Computed values

chalcopyrite magnesium silicon arsenide by PET-MAD-S 1.6 (machine-learned potential) => E_form -0.41 eV per atom
Tl₉ScLa₂ (P-3m1, No. 164) by LDA (remark: doubtful: it includes the strain energy of another functional's geometry) => E_form -0.35 eV per atom
Mo₃Ti₃C₄Si₂ (P3m1, No. 156) by GGA-PBE (remark: doubtful: it includes the strain energy of another functional's geometry) => E_form -0.50 eV per atom
Ga₂InScO₆ (P-3m1, No. 164) by GGA-PBE (remark: doubtful: it includes the strain energy of another functional's geometry) => E_form -2.16 eV per atom
In4Se3S (C2/m) by MACE-MPA-0+D3(BJ) (machine-learned potential) => E_form -0.53 eV per atom
Ni₃Pt₃Fe₂ (P4mm, No. 99) by GGA-PBE => E_form -0.14 eV per atom
Zn₃MgCl₈ (P1, No. 1) by LDA => E_form -1.50 eV per atom
Mg2STe (P3m1) by GGA-PBEsol => E_form -1.07 eV per atom